Computed values

trigonal BiScUO6 [#163], O 1s core level; HSE06; electron binding energy with the valence band edge Ev taken as zero 527.03 eV
orthorhombic SrZrO3 [#62], O 1s core level; HSE06; electron binding energy with the valence band edge Ev taken as zero 526.00 eV
orthorhombic Zr3N4 [#62], Zr 3d5/2 core level; HSE06; electron binding energy with the valence band edge Ev taken as zero 178.39 eV
zinc-blende CdSe [#216], Cd 3d5/2 core level; HSE06; electron binding energy with the valence band edge Ev taken as zero 401.72 eV
monoclinic Te2O5 [#4], Te 3d core level, reference: NiTe2, in space group 164; r2SCAN; electron binding energy with the valence band edge Ev taken as zero 575.18 eV; core-level shift (CLS) 2.56 eV; initial-state core-level shift 0.67 eV; screening contribution to the core-level shift 1.89 eV
orthorhombic InVO4, V 2p core level, reference: vanadium, in space group 229; r2SCAN; electron binding energy with the valence band edge Ev taken as zero 514.28 eV; core-level shift (CLS) 2.18 eV; initial-state core-level shift 0.06 eV; screening contribution to the core-level shift 2.12 eV
triclinic C4H6F4Li2N2O11S4 [#2], S 2p core level, reference: 2H-TaS2, in space group 194; r2SCAN; electron binding energy with the valence band edge Ev taken as zero 167.91 eV; core-level shift (CLS) 7.10 eV; initial-state core-level shift 4.36 eV; screening contribution to the core-level shift 2.74 eV
tetragonal ordered In0.5Al0.5Sb [#122], Sb 3d5/2 core level; HSE06; electron binding energy with the valence band edge Ev taken as zero 524.64 eV
kesterite-type Cu2ZnGeS4, Zn 2p3/2 core level; HSE06; electron binding energy with the valence band edge Ev taken as zero 1018.71 eV
cubic BaSnO3 [Pm-3m], Sn 3d5/2 core level; HSE06; electron binding energy with the valence band edge Ev taken as zero 481.00 eV
stannite-type Cu2ZnGeSe4, Zn 2p core level, reference: zinc, in space group 194; r2SCAN; electron binding energy with the valence band edge Ev taken as zero 1021.96 eV; core-level shift (CLS) 0.16 eV; initial-state core-level shift -0.58 eV; screening contribution to the core-level shift 0.74 eV
orthorhombic GeS [#62], Ge 3d5/2 core level; HSE06; electron binding energy with the valence band edge Ev taken as zero 29.33 eV